Computed values

[transition-state theory on rev-vdW-DF2//r²SCAN+rVV10] bare (100) face of TiN, reaction MoO2(acac)2 → C10H13MoO6* + H* (by C-H scission, on the surface's metal atoms; MoO2(acac)2 = bis(acetylacetonato)dioxomolybdenum) at a full inhibitor layer of butanethiol (bound by BuSH → C4H9S* + ½ H2; 5.6 per nm²), 1.78 nm² cell, gas at 10 Pa (remark: not checked against measurements; from a constrained structure, not a true saddle; the reference layer relaxed to a lower form; with estimated vibrations): log10 of the reaction probability per collision (250 °C) = -45.3